Calculated properties

We ran SG4 on CaBi2ZrO6 [R-3, no. 148] (remark: without LO-TO splitting) and found that its ω_max(Γ) is 650 cm^-1.